DFT results

Task: estimate the r2SCAN+rVV10 result for a T-phase (P4mm) KNbO3 (001) layer between two grounded Rh (001) contacts (17 cation planes thick, ending in NbO2, fcc Rh strained to fit the film, abrupt single-domain model) (remark: the same calculation in HSE06 missed its lab check; sensitive to the k-mesh; carriers spilled into the film in r2SCAN+rVV10, so barriers and fields reflect a pinned band edge, not the interface).
Answer: conduction-band offset from the electrode Fermi level (P away from the interface) 0.15 eV, electron barrier height for polarization directed toward the interface -0.51 eV, φBp at the interface where P points from the electrode into the film 1.83 eV and hole SBH at the interface on the head side of the polarization vector 2.49 eV